DFT results

When an O atom (bonded to 2 In, 1 Ga and 1 Zn at 1.86 to 2.23 Å) in low-density non-crystalline InGaZnO4 (mass density 5.53 g/cm³) (non-defective cell, melt-quench realization 6) is calculated with HSE06 on r²SCAN geometries (remark: such values missed their lab check; a learned potential made the glass), the quadrupole coupling C_Q of ¹⁷O is -2.08 MHz.